First-principles data

In₅NiSc (P4/mmm) by DFT-r2SCAN => average Bader volume per Sc atom 13.0 Å^3, average Bader volume per Ni atom 15.7 Å^3, average Bader volume per In atom 24.0 Å^3
Ga₆YLa₅ (Cmmm) by DFT-r2SCAN => average Bader volume per La atom 24.6 Å^3, average Bader volume per Y atom 18.0 Å^3, average Bader volume per Ga atom 28.7 Å^3